Simulation summary

r2SCAN meta-GGA gives VWNi6 (Pmm2) a density of 10.84 g/cm³, an energy above competing phases of 1 meV/atom, a cohesive energy of 5.21 eV/atom and a states at Fermi level of 0.66 per eV per atom. r²SCAN's bands fitted to HSE06's (with spin-orbit coupling) gives petzite AuAg₃Te₂ a band gap of the bands used, in HSE06 with spin-orbit coupling of 0.44 eV. r²SCAN+U gives MnZnF₆ (R3̄) a free path beyond which half of the heat is carried at 300 K by the Boltzmann equation in r2SCAN+U of 18.4 nm and a share of the heat-carrying phonons' scattering that is by four-phonon collisions at 300 K by the Boltzmann equation in r2SCAN+U of 12.0 %. r²SCAN, harmonic gives KGa3 (I-4m2) (element: K) a lowest optical phonon at Γ (negative if imaginary) by r2SCAN of 64 cm⁻¹, a highest phonon at Γ without the LO shift by r2SCAN of 284 cm⁻¹, a lowest phonon among the waves that double the cell (negative if imaginary) by r2SCAN of 41 cm⁻¹, a most imaginary phonon (negative, or 0 if there is none) by r2SCAN of 0 cm⁻¹, a top of the phonon spectrum by r2SCAN of 286 cm⁻¹ and a mean phonon frequency by r2SCAN of 130 cm⁻¹. r2SCAN meta-GGA predicts that Ba3MgRu2O9 (P63/mmc) has a shear modulus of 62 GPa and a Young's modulus of 158 GPa. r2SCAN meta-GGA predicts that LiGaSe2 (Pna21) has a density of 4.15 g/cm³, an energy above competing phases of -81 meV/atom and a cohesive energy of 3.42 eV/atom. Experiment gives it a density of 4.24 g/cm³ (single crystal, calculated from X-ray cell). r2SCAN meta-GGA gives Sc3HfO4 (Cmmm) a formation energy of -2.87 eV per atom. r²SCAN's bands with HSE06's correction to the gap (with spin-orbit coupling) predicts that chalcopyrite AlCuTe₂ (temperature: 300, carriers: electrons, doping: 19) has a calculated band gap with spin-orbit coupling of 2.06 eV. In experiments on it, the band gap is 2.06 eV. r2SCAN meta-GGA gives Y₂Ge (Pnma) a largest atomic moment of 0.41 μB, a magnetisation of 0.28 T, a size of the spin polarisation at Fermi level of 8 % and a lead of parallel spins over the best other order of 20 meV per magnetic atom. AMSET without the carriers' screening of phonons (r²SCAN's bands fitted to HSE06's, with spin-orbit coupling) predicts that skippenite (Bi2TeSe2) (R-3m) has a Seebeck coefficient with 10¹⁹ holes per cm³ at 300 K by AMSET of 307 μV/K, a rate at which polar phonons scatter holes in the pure crystal at 300 K of 83.6 per ps, a share of polar phonons in the pure crystal's scattering of holes at 300 K of 87 % and a conductivity with 10¹⁹ holes per cm³ at 300 K by AMSET of 71 S/cm. AMSET without the carriers' screening of phonons (r²SCAN's bands fitted to HSE06's, with spin-orbit coupling) predicts that Bi2Se2S (R-3m) has a Seebeck coefficient with 10¹⁹ electrons per cm³ at 900 K by AMSET of -174 μV/K, a rate at which polar phonons scatter electrons in the pure crystal at 900 K of 156.8 per ps, a share of polar phonons in the pure crystal's scattering of electrons at 900 K of 93 % and a conductivity with 10¹⁹ electrons per cm³ at 900 K by AMSET of 89 S/cm. r2SCAN meta-GGA predicts that Ge₂TeSe (P2₁/m) has a shear modulus of 19 GPa and a Young's modulus of 44 GPa.